DFT results

beta-Si₃N₄ [P6₃/m, no. 176], Zn substituting for Si, neutral, 2 unpaired electrons, averaged over directions by r2SCAN + T-matrix and Boltzmann transport (remark: this method missed its lab check; leaves out scattering by the defect's spin or reorientation; may not be converged in the phonon mesh; this method makes the pure crystal's conductivity far too high; the force constants are rough; sensitive to a small gap between the defect's levels) -> κ_ph (T = 300 K, n_def = 1 × 10¹⁷ cm⁻³) 204 W m⁻¹ K⁻¹, phononic thermal conductivity at 300 K with 1 × 10¹⁸ defects per cubic centimeter 195 W m⁻¹ K⁻¹, lattice heat conductivity for 1 × 10¹⁹ defects per cubic centimeter at 300 K 148 W m⁻¹ K⁻¹, 300 K lattice thermal conductivity at a defect density of 1E20 cm-3 67.2 W m⁻¹ K⁻¹